Simulation summary

crystal & space group & case & functional & remark & Hf-177 isotropic HFCC [MHz] & axial part (A∥ − A_iso)/2 of the ¹⁷⁷Hf hyperfine tensor [MHz] \\
\hline
monoclinic hafnium oxide & P2₁/c & tellurium substituting for oxygen, charge +1, spin 1/2, on the O site with 3 Hf at a mean 2.08 Å, about C1 symmetry, nucleus: Hf with 6 O at 2.02 to 2.26 Å and 1 Te at 2.93 Å, 2.93 Å from the atom with the most spin & PBEsol on HSE06 geometries & this charge is never the stable one; the isotropic part lacks core polarization & 13.6 & 1.82 \\